DFT results

r2SCAN+rVV10 with PBEsol's Born charges and ε∞ run on La-doped rutile TiO2 with 2 La replacing Ti and 1 O vacancy per 8 formula units, lowest-energy ordering identified, epitaxial (110) film strained biaxially by -2%, P1, parent rutile axes with a ≤ b, single-domain state at T = 0 K, strain held fixed (remark: this method missed its lab check; the rutile cell is probably only metastable; the rutile cell is partly reconstructed; for one orientation of the dopants; r2SCAN+rVV10 missed a lab check of how strain shifts anatase's soft mode; undoped rutile TiO2 comes out much too soft) finished: out-of-plane induced polarization at 1 MV/cm (softer sense) = 1.12 μC/cm2, out-of-plane energy storage density at 1 MV/cm (softer polarity) = 0.56 J/cm³